Simulation summary

Compound  Case  Functional  Remark  Result
interstitial H near the interface of amorphous Al2O3 on β-Ga2O3(-201)  4.2 Å into the amorphous Al2O3 from interface 2, bonded to 1 O at charge +1, bonded to 2 Al at charge -1  HSE06 hybrid DFT  one site in one model; a metastable level; its depth differs with its charge; this method missed its lab check  Fermi-level position of the 0/-1 charge-state crossover above the β-Ga2O3 VBM 3.40 eV; transition level below conduction band of β-Ga2O3 (0/-1) 0.79 eV; E(0/-1) − E_V, with E_V of amorphous Al2O3 2.68 eV; separation between the amorphous Al2O3 conduction-band edge and the 0/-1 trap level, E_C − E_t 2.75 eV
O vacancy with 2 N in place of 2 O beside it near the interface of amorphous SiO2 on β-Ga2O3(-201)  1.0 Å deep, β-Ga2O3 side of interface 1  r2SCAN meta-GGA  one site in one model; involves a charge at which two N have bonded as N2 or its anion; the defect moves or rebonds away from this site; includes a wider rearrangement of the stack; the same calculation in HSE06 missed its lab check  Fermi-level position of the +4/+1 charge-state crossover above the β-Ga2O3 VBM 1.22 eV